Computed values

BaTi2O5 (space group C2) was studied in DFT-HSE06, where its calculated smallest direct band-gap energy E<sub>g</sub>,dir equals 4.21 eV.
Within DFT-HSE06, KLaSiO<sub>4</sub> (space group Pnma) is found to have a calculated smallest direct band-gap energy E<sub>g</sub>,dir of 6.47 eV.
Within DFT-HSE06, YSc<sub>3</sub>O<sub>6</sub> (space group Ia-3) is found to have a calculated smallest direct band-gap energy E<sub>g</sub>,dir of 5.47 eV.
Within DFT-HSE06, Pr2Sn2O7 (space group Fd-3m) (remark: 4f levels left out) is found to have a calculated smallest direct band-gap energy E<sub>g</sub>,dir of 4.45 eV.